Crystal & Symmetry & Theory & Result \\
\hline
monoclinic Na$_3$Sc(PO$_4$)$_2$ & C2/m, monoclinic & r²SCAN & minimum phosphorus–oxygen bond distance d$_{min}$ 1.51 Å; minimum scandium–oxygen bond distance d$_{min}$ 2.07 Å; minimum sodium–oxygen bond distance d$_{min}$ 2.25 Å \\
tetragonal Rb$_2$TlVSe$_4$ & I$\bar{4}$2m, tetragonal & r²SCAN+rVV10 & minimum vanadium–selenium bond distance d$_{min}$ 2.29 Å; minimum thallium–selenium bond distance d$_{min}$ 3.05 Å; minimum rubidium–selenium bond distance d$_{min}$ 3.36 Å \\
orthorhombic ordered NaSr$_{0.5}$Ca$_{0.5}$F$_4$ & Imm2, orthorhombic & r²SCAN & minimum calcium–fluorine bond distance d$_{min}$ 2.33 Å; minimum sodium–fluorine bond distance d$_{min}$ 2.38 Å; minimum strontium–fluorine bond distance d$_{min}$ 2.45 Å \\
tetragonal Fr$_5$HF$_4$ & I4/m, tetragonal & r²SCAN+rVV10 & minimum francium–fluorine bond distance d$_{min}$ 3.03 Å; minimum francium–hydrogen bond distance d$_{min}$ 3.07 Å \\